NH4AgMoS4 (space group No. 82) by the Bethe-Salpeter equation (on r2SCAN's bands) => total oscillator strength density of the lowest-lying bright exciton 0.64 per nm³, singlet–triplet energy gap ΔE_ST 210.4 meV, f_osc (first bright exciton, optimal polarization) 1.0 per nm³, BSE-calculated electron–hole binding energy of the lowest-lying spin-singlet exciton 0.724 eV, energy offset ΔE of the lowest optically bright exciton from the lowest singlet state 191 meV, splitting between the lowest singlet and the first non-dark singlet 0.000 meV
Na2Si2O5 (space group Pbcn) by the Bethe-Salpeter equation (on r2SCAN's bands) => total oscillator strength density of the lowest-lying bright exciton 0.31 per nm³, singlet–triplet energy gap ΔE_ST 192.3 meV, f_osc (first bright exciton, optimal polarization) 0.9 per nm³, BSE-calculated electron–hole binding energy of the lowest-lying spin-singlet exciton 1.236 eV, energy offset ΔE of the lowest optically bright exciton from the lowest singlet state 0.000 meV, splitting between the lowest singlet and the first non-dark singlet 0.000 meV